Computed values

We ran HSE06 on Mg$_{5}$Cd$_{3}$S$_{8}$ in Cmm2 (remark: doubtful: it includes the strain energy of another functional's geometry) and found that its ΔE vs. P$\bar{4}$ order is 2.111 meV/atom.